Computed values

We ran DFT-PBEsol on a (010)-oriented monoclinic Zn₂HgCd₂S₅ surface (space group Cm) (film thickness 7.9 Å) and found that its ionization potential (IP) is 5.92 eV.

When a neutral Ti-on-Hf antisite (site 2 of 4) in a sheet of Hf4TiSSe9 (30-atom cell) is calculated with DFT-HSE06, the ionization potential (IP) is 6.13 eV.

We ran r2SCAN+D4 on a two-dimensional (2D) nanosheet of monoclinic Ga₃InSe₄ (space group Cm) (1L) (remark: doubtful) and found that its ionization potential (IP) is 6.13 eV.

When the (100) surface of MgZn3O4 (space group C2/m) (11.0 Å film) is calculated with DFT-PBEsol, the ionization potential (IP) is 5.95 eV.